Computed values

PBE run on HfSSe in Cm finished: harmonic mean of the directional hole effective masses = 0.302 m_e
rev-vdW-DF2 run on ScGe2SbS5 in P3m1 finished: harmonic mean of the directional hole effective masses = 1.258 m_e
optB88-vdW run on Bi3SbS2TeSe3 in Cm (remark: doubtful: the gap is so narrow that the bands may be inverted) finished: harmonic mean of the directional hole effective masses = 0.295 m_e
PBEsol run on SnZn3O4 in Cm finished: harmonic mean of the directional hole effective masses = 2.751 m_e
r2SCAN run on Na6SO5 in P3 (remark: doubtful) finished: harmonic mean of the directional hole effective masses = 2.599 m_e
r2SCAN run on H5P3O10 in P-1 (remark: doubtful) finished: harmonic mean of the directional hole effective masses = 6.325 m_e
PBEsol run on Zr3Si2GeN8 in C2 (remark: doubtful) finished: harmonic mean of the directional hole effective masses = 1.529 m_e
PBE run on Mg6As3P in R-3m finished: harmonic mean of the directional hole effective masses = 0.491 m_e